{"formula": "gaseous Mo(C5H4tBu)2(Se2)", "case": "from the crystal with space group P21/c, 4 formula units per primitive cell", "xc": "rev-vdW-DF2", "molecular dipole moment [D]": 5.57, "average molybdenum–selenium bond length [Å]": 2.615, "average molybdenum–carbon bond length [Å]": 2.326}
{"formula": "gaseous Rh(allyl)(C2H4)2", "xc": "PBE0-D3(BJ)", "μ [D]": 0.40, "HOMO level [eV]": -5.79, "calculated HOMO-LUMO separation [eV]": 5.14, "ZPVE [kJ mol⁻¹]": 471.3, "standard-state entropy at 298 K [J/(mol K)]": 408, "harmonic frequency of the strongest IR band [cm⁻¹]": 3234}
{"formula": "gaseous NbCl4", "case": "name: niobium tetrachloride", "xc": "ωB97M-V without VV10//ωB97X-D3(BJ)", "molecular dipole moment [D]": 0.00}
{"formula": "gaseous GaH3(OMe2)", "case": "name: (dimethyl ether)trihydridogallium", "xc": "ωB97M-V without VV10//ωB97X-D3(BJ)", "molecular dipole moment [D]": 4.10}
{"formula": "pair of neutral Be and W atoms in vacuum", "case": "lowest electronic state found, positive if the W end is positive", "xc": "scalar-relativistic r²SCAN", "dipole moment at R = 1.6 Å [D]": 1.07, "dipole moment at R = 1.8 Å [D]": 1.55, "dipole moment at R = 2 Å [D]": 1.63, "dipole moment at R = 2.2 Å [D]": 1.56}
{"formula": "gaseous IrCp(chd)", "case": "name: (1,3-cyclohexadiene)(cyclopentadienyl)iridium", "xc": "ωB97M-V without VV10//ωB97X-D3(BJ)", "molecular dipole moment [D]": 1.06}
{"formula": "an isolated pair of neutral Br and Rh atoms", "case": "lowest electronic state found, positive if the Rh end is positive", "xc": "scalar-relativistic r²SCAN", "dipole moment at R = 1.5 Å [D]": 0.90, "dipole moment at R = 1.6 Å [D]": 1.08, "dipole moment at R = 1.8 Å [D]": 1.60, "dipole moment at R = 2 Å [D]": 2.37, "dipole moment at R = 2.2 Å [D]": 3.59}
{"formula": "pair of neutral Al and Ga atoms in vacuum", "case": "lowest electronic state found, positive if the Ga end is positive", "xc": "scalar-relativistic r²SCAN", "dipole moment at R = 0.5 Å [D]": 1.62, "dipole moment at R = 0.6 Å [D]": 0.70, "dipole moment at R = 0.7 Å [D]": -0.67, "dipole moment at R = 0.8 Å [D]": -0.31, "dipole moment at R = 0.9 Å [D]": -0.35, "dipole moment at R = 1 Å [D]": -0.43}